DFT results

Calculations on the (101) surface of Mg5Pd4Ni (P4/mmm) (11.8 Å film) with HISS yield a calculated energy band gap of 0.0 eV.
Calculations on a neutral interstitial H atom in monoclinic Au$_{8}$In (C2/m) (supercell of 27 atoms, under indium-rich conditions) with PET-MAD-S 1.6 (machine-learned potential) yield a formation enthalpy of 0.8 eV.
With vdW-DF2, we obtain for the (10$\bar{1}$0) surface plane of hexagonal LuAuIn (P$\bar{6}$2m) (20.0 Å thick film) an E$_{vac}$ − E$_{F}$ of 4.1 eV.
With HSE06, we obtain for the (11$\bar{2}$0) surface plane of hexagonal ScZnIn (P6$_{3}$mc) (4.5 Å thick film) a calculated energy band gap of 0.0 eV.
Calculations on hexagonal ScAgSn (P6$_{3}$mc) with BEEF-vdW yield an average DOS within approximately ±0.4 eV of the Fermi level of 0.325 states/eV per atom.
With MS-PBEl, we obtain for triclinic Al$_{3}$GaSe$_{2}$S$_{2}$Te$_{2}$ (P1) (remark: doubtful: it includes the strain energy of another functional's geometry) an E$_{f}$ of -0.8 eV/atom.
With r²SCAN, we obtain for monoclinic KHfO$_{3}$ (C2/m) a V/N of 14 Å³/atom.
Calculations on a neutral missing Sb atom (next to 1 Au, 1 Co and 2 Sb) in rhombohedral Co$_{3}$AuSb$_{12}$ (R$\bar{3}$) (32-atom host supercell) with r²SCAN yield an average DOS within approximately ±0.4 eV of the Fermi level of 0.351 states/eV per atom.
Calculations on a neutral missing Ge atom in orthorhombic HfPtGe (Pnma) (24-atom host supercell) with PBEsol yield a calculated gap between the highest occupied and lowest unoccupied levels of 0.000 eV.
Calculations on the (11$\bar{2}$0) surface plane of rhombohedral CaMgAu$_{4}$In$_{2}$ (R$\bar{3}$m) (7.1 Å thick film) with PBEsol yield an average DOS within approximately ±0.2 eV of the Fermi level of 0.474 states/eV per atom.
Calculations on a Mn-on-Pd substitution (site 1 of 2) in D022 TaPd$_{3}$ (I4/mmm) (sublattice concentration 1/27) with HSE06 yield an average DOS within approximately ±0.4 eV of the Fermi level of 0.295 states/eV per atom, a spin polarization near the Fermi level of -6.26 %, a total spin moment m$_{s}$ of the cell of 4.773 μ_B and a largest atomic spin magnetic moment of 4.413 μ_B.
Calculations on a sheet of MgCdI4 (P2/m) (1 layer) with r²SCAN yield an electron affinity (EA) of 3.9 eV.
With MS1, we obtain for the (11$\bar{2}$0) surface plane of hexagonal LaRhP (P6$_{3}$/mmc) (8.2 Å thick film) an E$_{vac}$ − E$_{F}$ of 3.4 eV.
With WC, we obtain for the (010) surface plane of monoclinic ordered InP$_{0.5}$Sb$_{0.5}$ (P2$_{1}$/m) (11.0 Å thick film) (remark: doubtful: it includes the strain energy of another functional's geometry) a specific surface energy of 0.5 J m⁻².
Calculations on the (100) surface plane of tetragonal MgMnGe (P4/nmm) (3.8 Å thick film) with r²SCAN+rVV10 yield a total magnetic moment per atom of 1.2 μB/atom.
With r²SCAN+D3(BJ), we obtain for a neutral Ta vacancy in TiTaAl2 (P4/mmm) (32-atom cell) an average DOS within approximately ±0.4 eV of the Fermi level of 0.576 states/eV per atom.